When Au(i) in c-elemental silicon (in the q = +1 charge state) is calculated with r2SCAN (remark: such values missed their lab check; one k-point can split like atoms by about 0.3 eV; the frozen core may make Si's shifts 10 to 20% too large), the initial-state Si 2p binding-energy shift from the perfect crystal (mean over 4 atoms 2.4 Å from the defect's centre) is 0.72 eV, the initial-state Si 2p binding-energy shift from the perfect crystal (mean over 2 atoms 2.5 Å from the defect's centre) is 0.70 eV, the initial-state Si 2p binding-energy shift from the perfect crystal (mean over 2 atoms 3.5 Å from the defect's centre) is 0.38 eV, the initial-state Si 2p binding-energy shift from the perfect crystal (mean over 6 atoms 3.6 Å from the defect's centre) is 0.30 eV and the initial-state Si 2p binding-energy shift from the perfect crystal (one atom 4.6 Å from the defect's centre) is 0.34 eV.